With r2SCAN+D3(BJ), we obtain for HfSnSe₂Te₂ [P3̄m1] a N(E) within ~0.4 eV of E_F of 0.141 states/eV per atom.
Calculations on Li₃TeF [Pm3̄m] with PET-MAD-S 1.6 (machine-learned potential) yield an average volume per atom of 14.8 Å³/atom.
Calculations on a Sc₂HfGe₂(100) slab [P4/mbm] (d_slab = 14.2 Å) with r2SCAN meta-GGA yield a N(E) within ~0.2 eV of E_F of 1.049 states/eV per atom.
As measured, I (Cmce) has a band gap of 1.35 eV (electrical and photoconductivity measurements). Calculations on iodine [P2/c] with DD-RSH-CAM yield a calculated widest gap in the density of states around E_F of 1.292 eV and a calculated energy separation between the highest filled and lowest empty states of 1.292 eV.
Calculations on C substituting for N (site 5 of 7) in InGa2Al4N7 [R3m] (1 in 21) with r2SCAN meta-GGA (remark: doubtful: the moment doesn't fit the electron count, so bands are partly filled on this k-mesh) yield a net spin magnetization integrated over the cell of 0.750 μ_B and a maximum site-projected spin moment of 0.291 μ_B.
Calculations on Al substituting for Ni in Nb2PtNi [P4/mmm] (1 in 8) with r2SCAN meta-GGA yield a lattice constant a of 3.890 Å, a lattice parameter c of 4.045 Å, a doped-site bond distance d_avg, averaged over the 12 nearest neighbours of 2.825 Å and a change in average atomic volume of 0.943 %.
Calculations on neutral interstitial O in Y₃O [P6₃22] (Y-rich environment, 24 atoms per supercell) with MACE-MPA-0 (machine-learned potential) yield a defect formation energy of 0.07 eV.
Calculations on a Sc₃CoIn₃Ge₂(101̄0) slab [P6̄2m] (d_slab = 18.2 Å) with DFT (PBEsol) yield a N(E) within ~0.2 eV of E_F of 0.428 states/eV per atom.
Calculations on a neutral Hg monovacancy (5-fold site) in Hg₂OCl [C2/c] (32 atoms per supercell, pure elements as reference) with r2SCAN meta-GGA yield a defect formation energy of 2.50 eV.
Calculations on an Al dopant on a Hg site (site 1 of 2) in CdHgSe₂ [P1] (on 1 of 8 sublattice sites) with HSE06 hybrid DFT yield a calculated widest gap in the density of states around E_F of 0.663 eV and a calculated energy separation between the highest filled and lowest empty states of 0.000 eV.
With HSE06+D3(BJ), we obtain for a neutral Cu interstitial in ZrBr2I2 [P-1] (30-atom cell) a calculated widest gap in the density of states around E_F of 1.727 eV, a calculated energy separation between the highest filled and lowest empty states of 0.970 eV, a net spin magnetization integrated over the cell of 1 μ_B and a maximum site-projected spin moment of 0.286 μ_B.
Calculations on Ca2ScSbO6 [Fm-3m] with r2SCAN-L yield an electron effective mass m* of 0.42 m₀.